crystal; space group; functional; computed lowest direct bandgap [eV]; density [g/cm³]; formation energy with respect to competing phases [meV per atom]
(OF2)(CF4); Cmc21, #36; HSE06+D3; 6.52; 1.82; 30